Calculated properties

At the transition-state theory on ωB97M(2)//PBE0-D3(BJ) level, the gas-phase reaction NbEt5 + H2O → NbEt4(OH) + C2H6 (remark: not checked against measurements; the barrier from the reactants' complex may be much higher) shows a log10 of the effective first-order rate constant in s⁻¹ for 100 Pa of coreactant at 200 °C of -0.6, a log10 of the effective first-order rate constant in s⁻¹ for 100 Pa of coreactant at 300 °C of -0.2 and a log10 of the effective first-order rate constant in s⁻¹ for 100 Pa of coreactant at 400 °C of 0.2. At the transition-state theory on ωB97M-V//PBE0-D3(BJ) level, the gas-phase reaction CoCl2(tmeda) + SiH4 → CoHCl(tmeda) + SiH3Cl (tmeda: tetramethylethylenediamine) (remark: not checked against measurements; oxidative addition wasn't searched) shows a log10 of the effective first-order rate constant in s⁻¹ for 100 Pa of coreactant at 200 °C of -10.3, a log10 of the effective first-order rate constant in s⁻¹ for 100 Pa of coreactant at 300 °C of -8.1 and a log10 of the effective first-order rate constant in s⁻¹ for 100 Pa of coreactant at 400 °C of -6.6.